a-Si₂N₂O (1.7 NH₂ nm⁻², 3.4 OH nm⁻², 3.4 NH nm⁻²), etch step (*NH)(*O)SiF2 + HCl(g) → (*NH)SiClF2 + *OH (HCl breaking the Si-O back bond; once the site has reacted with 1 HF), Si site (starting bonds F 1.58, F 1.60, O 1.62, N 1.68 Å) whose 1.62 Å bond is broken, cell area 1.18 nm²
functional: HSE06-D3(BJ)//r²SCAN+rVV10
remark: its edge-sharing tetrahedra may be unusually reactive; one patch of a glass that a learned potential made; one site of one small amorphous model; the surface is metastable, as it has a lower form
computed thin-slab band gap including surface states with the products adsorbed: 5.29 eV

(2×1) Ge(100) with one hydrogen atom chemisorbed on each atom of the surface dimers, etch step (*Ge)2(*GeH)GeCl + HCl(g) → (*Ge)2GeCl2 + *GeH2 (HCl breaking the Ge-Ge dimer bond), lateral cell size: 1.28 nm²
functional: HSE06-D3(BJ)//r²SCAN+rVV10
remark: its k-points omit Γ, so the gap may be too wide
computed gap between the highest occupied and lowest unoccupied levels of the thin slab before reaction, including surface states: 1.75 eV
E_HOMO (slab, before reaction, vs. vacuum): -5.42 eV
slab LUMO energy vs. vacuum before the reaction step: -3.67 eV
computed Eg of the thin slab at the TS, surface states included: 1.52 eV
computed thin-slab band gap including surface states with the products adsorbed: 1.81 eV

a-SiO₂ surface with an areal OH density of 4.1 × 10¹⁴ cm⁻², reaction O-H* + O-InCl2* → (O)2InCl* + HCl (later ligand exchange; following O-H* + InCl3 → O-InCl2* + HCl; the grafted In is bonded to one O and one OH of the surface), computational cell spanning 1.45 nm^2
functional: HSE06-D3(BJ)//r²SCAN+rVV10
remark: may be largely strain; one patch of a glass that a learned potential made
computed band gap of the thin slab after the reaction step (surface states included, any gas-phase product removed): 5.78 eV
slab HOMO energy vs. vacuum after reaction (any gas-phase product removed): -8.89 eV
slab ε_LUMO referenced to the vacuum level (after the step, any evolved gas removed): -3.11 eV

a-HfO₂ surface with an areal OH density of 6.7 × 10¹⁴ cm⁻², reaction O-H* + HfCp(NMe2)3 → O-Hf(C5H5)(NMe2)2* + HNMe2 (first ligand exchange), computational cell spanning 1.19 nm^2
functional: HSE06-D3(BJ)//r²SCAN+rVV10
remark: one patch of a glass that a learned potential made
computed gap between the highest occupied and lowest unoccupied levels of the unreacted thin slab (surface states included): 5.28 eV
pre-reaction HOMO level of the slab relative to E_vac: -6.39 eV
energy of the slab's lowest unoccupied state relative to the vacuum level before reaction: -1.11 eV
computed band gap of the thin slab after the reaction step (surface states included, any gas-phase product removed): 3.57 eV
slab HOMO energy vs. vacuum after reaction (any gas-phase product removed): -5.09 eV
slab ε_LUMO referenced to the vacuum level (after the step, any evolved gas removed): -1.52 eV